Simulation summary

Formula	Symmetry	System	Theory	Remark	Result
Hf<sub>0.5</sub>Zr<sub>0.5</sub>O<sub>2</sub>:Sr (Pca2₁, 3.12% cation-site substitution, 1.56% of O sites vacant for charge balance)	-	uniform switching with polar-spacer interchange, (111) film, ε<sub>biax</sub> = +2%, one quasirandom Zr<sub>16</sub>Hf<sub>15</sub>SrO<sub>63</sub> cell	r2SCAN+rVV10	this method missed its lab check; another path to the same state is lower; real films switch at far lower fields	forward intrinsic coercive field (maximum-slope estimate from the switching path) 12.8 MV/cm; intrinsic E<sub>c</sub> from the steepest slope of the path (backward) 12.1 MV/cm
Si<sub>0.5</sub>Ge<sub>0.5</sub>(100)-2×1:H (one per dimer atom) + O (3.3 per nm²)	-	recoil ejection of SiHO from the surface, collective outward-normal kick to SiHO including bridging ligands, 1 Si-Ge, 1 Si-O and 1 O-Si surface bonds, Si 1.36 Å below the highest atom, 1.22 nm² cell, 0 K	r2SCAN molecular dynamics	not checked against measurements; the threshold for a recoil of one of its atoms alone could be quite different	minimum recoil energy for ejection 11.5 eV; threshold recoil energy divided by the unrelaxed removal energy 1.19
diamond (C)	-	Be-Mg pair (Be<sub>C</sub>–Mg<sub>C</sub>), charge 0, spin 1, about C3v symmetry, nucleus: Mg with 1 Be at 1.90 Å and 6 C at 2.00 to 2.18 Å, part of the defect, 2.0 Å from the atom with the most spin	r2SCAN on HSE06 geometries	the isotropic part lacks core polarization	²⁵Mg Fermi contact term a<sub>iso</sub> 9.02 MHz; anisotropic ²⁵Mg hyperfine coupling constant b (A∥ = a + 2b) 1.41 MHz
hexagonal La<sub>2</sub>O<sub>3</sub>	-	Ge-N pair (Ge<sub>La</sub>–N<sub>O</sub>), defect charge +3, S = 1/2, O position (4 × La, d<sub>avg</sub> = 2.39 Å), ~C1 point symmetry	r2SCAN on HSE06 geometries	-	spin population summed over all Ge atoms 0.00 electrons; spin population summed over all La atoms 0.01 electrons; spin population summed over all N atoms 0.62 electrons; spin population summed over all O atoms 0.36 electrons
fluorinated (111) surface of cubic bixbyite In<sub>2</sub>O<sub>3</sub> with 3.4 bridging F atoms per nm²	-	surface In atom (bonded to 5 O, and to 2 O of the adsorbate; 1.5 Å below the adsorbate-free surface's top heavy atom) beside reacted hexafluoroacetylacetone (enol) (split into C5HF6O2 (on In) and H (on O)), coverage 0.56 × 10¹⁴ cm⁻²	r2SCAN+rVV10	other products may be lower	smallest bonded In–O distance 2.09 Å; distance from In to its farthest bonded O neighbor 2.32 Å; length of the shortest indium–oxygen bond to the adsorbate 2.28 Å; largest In(surface)–O(adsorbate) bond distance 2.39 Å
SiH<sub>2</sub>I adsorbed on a silicon-terminated Mo<sub>3</sub>Si(110) slab precovered with 8.9 chlorine atoms per nm²	-	supercell area of 1.35 nm²	rev-vdW-DF2	the layer rearranges into a higher form than its reference, and a lower one may exist	shortest Si-Si bond length at the adsorbate/surface interface 2.30 Å; d(Si_ads–Mo_surf), shortest 2.85 Å; d(H_ads–Mo_surf), shortest 1.91 Å; longest Si-H bond length in the adsorbate 1.61 Å; intra-adsorbate Si–I bond length 2.44 Å
gaseous ZnMe2(PMe3)	-	name: dimethyl(trimethylphosphine)zinc	binary-encounter-Bethe (BEB) theory on Hartree-Fock orbitals with an ωB97M-V threshold	not checked against measurements	k<sub>ion</sub> (Maxwellian electrons, k<sub>BT</sub> = 2 eV) 7.2e-16 m³/s; k<sub>ion</sub> (Maxwellian electrons, k<sub>BT</sub> = 3 eV) 4.9e-15 m³/s
aqueous conversion of [Ce(NO3)(OH)(H2O)6]²⁺ (distorted capped square antiprismatic, singlet, ligand bound by 2 O) to [Ce(NO3)(OH)(H2O)5]²⁺ (square antiprismatic, singlet, ligand bound by 2 O)	-	balanced by liquid water; ligand, in any protonation state: nitrate	r2SCAN-D4/SMD//B3LYP-D4 with no outer waters	not checked against measurements	ΔG⦵ at 25 °C 13.0 kJ/mol
gaseous SnCl4(thf)	-	name: tetrachloro(tetrahydrofuran)tin	binary-encounter-Bethe (BEB) theory on G0W0 levels//ωB97X-D3(BJ)	not checked against measurements	100 eV total electron ionisation (EI) cross-section 28.2 Å²; 200 eV total electron ionisation (EI) cross-section 22.0 Å²; 500 eV total electron ionisation (EI) cross-section 12.7 Å²; 1000 eV total electron ionisation (EI) cross-section 7.64 Å²
gas-phase dissociative ionization e⁻ + Ti(NCO)(NMe2)3 → Ti(NMe2)3 + NCO⁺ + 2 e⁻	-	-	r2SCAN-D4//ωB97X-D3(BJ)	not checked against measurements	thermochemical threshold at 0 K 16.75 eV
hydroxylated α-Al<sub>2</sub>O<sub>3</sub> (0001) with terminal and bridging OH densities of 5.1 and 5.1 nm⁻² respectively	-	reaction O-H* + MgCp2 → O-Mg(C5H5)* + CpH (first ligand exchange), cell area 1.37 nm²	HSE06-D3(BJ)//r2SCAN+rVV10	r2SCAN+rVV10 missed its lab check on barriers; other bonds change too; the path ends above the lowest product, and the step's own rise may be far lower	effective barrier with desorption included (largest climb from any state to a later one along the reaction path) 0.80 eV
(001) face of fluorinated anatase TiO<sub>2</sub> with a terminal F coverage of 4.7 per nm²	-	etch step *TiF + *O + HF(g) + HF(g) → *TiF-F + *O-H + HF(g) (HF splitting its H-F bond over TiF and O, with a second HF as the proton's relay), 1.28 nm² supercell	ωB97M-V//r2SCAN+rVV10	not checked against measurements; a higher saddle may lie on the way; the saddle covers only a later part of the step	E<sub>act</sub> relative to an intermediate state 0.43 eV; saddle-point energy relative to the separated reactants -0.81 eV; overall activation energy with desorption included, taken as the largest climb from any state to a later one 0.68 eV
Sc_Hf defect in a free-standing 1T-HfS<sub>2</sub> monolayer	-	-	r2SCAN+rVV10	depends on the cell's size; not checked against measurements	formation energy when neutral (from hcp Sc and hcp Hf) 0.70 eV
P-for-Ti substitutional defect at the coincidence heterointerface between C54 TiSi<sub>2</sub>(001) and Ta-terminated WC-type TaN(0001)	-	one solute in every 1.38 nm², 7:19 surface cells coincident, 4.2° twist, TaN lattice strained by -1.2% and -1.8%, axes ordered from a (shortest) to c (longest)	r2SCAN	not checked against measurements; an idealized interface, with no sites tried inside the TaN; the host has moments that may be an artifact	lowest segregation energy, referenced to a substitutional site in bulk TiSi<sub>2</sub> (negative values favour segregation) -3.64 eV
Al1 Mo3	No. 223	K atom occupying a Mo lattice site (K<sub>Mo</sub>), chemical potentials bounded by the elemental phases or spontaneous vacancy formation, competing compounds not considered	PBEsol on r2SCAN geometries	not checked against measurements	K impurity formation energy in the Mo-rich limit, referenced to bulk K 6.84 eV; K impurity formation energy in the Al-rich limit, referenced to bulk K 6.52 eV
monoclinic HfO2	P21/c	N on O's site next to Ta on Hf's site, charge +1, spin 1/2, on the O site with 3 Hf at a mean 2.08 Å, about C1 symmetry, nucleus: Ta with 6 O at 1.94 to 2.17 Å and 1 N at 2.02 Å, part of the defect, 2.02 Å from the atom with the most spin	HSE06	transition-metal guests' couplings missed their lab check; this charge is never the stable one; the isotropic part lacks core polarization; in a test radical the isotropic part was over 25% off the all-electron value	tantalum-181 axial hyperfine constant (A∥ − a)/2 -3.36 MHz
free-standing (101) slab of tetragonal (P42/nmc) Hf<sub>0.5</sub>Zr<sub>0.5</sub>O<sub>2</sub> with 5 cation layers	-	indices based on a 3.6 × 3.6 × 5.2 Å unit cell, layered Hf/Zr ordering, 3 adsorbed H<sub>2</sub>O per face, 45 Å² surface cell	r2SCAN+rVV10	not checked against measurements; it may have no barrier to the lower form; sensitive to the arrangement of H; only metastable	average bond length of 3-fold cation-coordinated OH at the termination with the lower vacuum level 2.32 Å; ⟨q<sub>Bader</sub>⟩ for OH coordinated by 3 cations on the lower-E<sub>vac</sub> surface -0.71 e
gaseous Hf(EtCp)(NMe2)3	-	name: tris(dimethylamido)(ethylcyclopentadienyl)hafnium	G0W0@ωB97X-D3(BJ)//ωB97X-D3(BJ)	not checked against measurements	electron binding energy of occupied level 13, numbered downward from the highest with degenerate levels taken together 14.5 eV; electron binding energy of occupied level 14, numbered downward from the highest with degenerate levels taken together 14.9 eV; electron binding energy of occupied level 15, numbered downward from the highest with degenerate levels taken together 15.0 eV; electron binding energy of occupied level 16, numbered downward from the highest with degenerate levels taken together 15.3 eV; electron binding energy of occupied level 17, numbered downward from the highest with degenerate levels taken together 15.7 eV; electron binding energy of occupied level 18, numbered downward from the highest with degenerate levels taken together 16.7 eV
a single Zr adatom on monolayer 1T-ZrS2	-	-	transition-state theory on rev-vdW-DF2 with r2SCAN+rVV10's prefactor	the same calculation in r2SCAN+rVV10 missed its lab check on barriers	single-path hopping rate in the most favorable direction at 25 °C 0.00045 s⁻¹; single-path hopping rate in the most favorable direction at 100 °C 0.73 s⁻¹; single-path hopping rate in the most favorable direction at 250 °C 3300 s⁻¹; single-path hopping rate in the most favorable direction at 400 °C 350000 s⁻¹
SiHI<sub>2</sub> adsorbed on an IrSi(011) slab (axes b < a < c), Si-terminated and precovered with 5.1 F per nm²	-	supercell area of 1.57 nm²	RPBE//rev-vdW-DF2	the same calculation in rev-vdW-DF2 missed its lab check on clean surfaces	ΔE<sub>form</sub> with HI, SiH<sub>4</sub> and H<sub>2</sub> gases as the energy reference -1.61 eV
added Nb atom in a-W<sub>2</sub>C	-	largest interstitial voids as initial sites, relaxed, arithmetic mean over sites	r2SCAN	this method missed its lab check; a learned potential made the glass; some hops end in hardly any well; single hops understate the barrier to diffusion	single-hop diffusion barrier, easiest hop 2.82 eV
(11-22)/[1-100] symmetric tilt GB in hcp Ru	-	elongated normal to the grain boundary at 0 K with transverse dimensions constrained, 44-site bicrystal of least width 4.7 Å, boundaries separated by 13 Å, 450 eV plane-wave cutoff, strain based on the clean bicrystal's length, positive values tensile	r2SCAN	a rearranged structure's, as it has already given way in part	axial stress at an applied strain of 15% 36.9 GPa; axial stress at an applied strain of 18% 37.6 GPa; axial stress at an applied strain of 18.75% 37.6 GPa; axial stress at an applied strain of 19.5% 37.4 GPa
Ag at the Ru(0001)/bcc Ta(110) coincidence interface	-	one solute atom per 0.76 nm², with Ta strained 0.2% and -1.8% to fit a 6:5 surface-cell match at 19.5° rotation	PBEsol	the same calculation in r2SCAN missed its lab check; an idealized interface, with no sites tried inside the Ta; the conductor would break within itself first	Rice-Wang change in cleavage work per impurity atom (negative when embrittling), impurity left on the Ru side of the cleaved interface -1.11 eV
NH<sub>4</sub>⁺-assisted cleavage by F⁻ of the Si–O bond in a Si(OSiH<sub>3</sub>)<sub>3</sub>-OH cluster representing SiO<sub>2</sub> in water	-	with 3 extra water molecules treated explicitly, 1 mol L⁻¹ preassembled etchant, via an associative pathway	LC-ωPBE-D3(BJ)/SMD//B3LYP-D4	this method missed its lab check	G(adduct intermediate) − G(separated reactants) at 25 °C 30.9 kJ/mol; ΔG‡ of the second TS (Si–O scission with H transfer, 25 °C) measured from the separated reactants 68.4 kJ/mol; Gibbs free energy of the product complex relative to the separated reactants at 25 °C 51.4 kJ/mol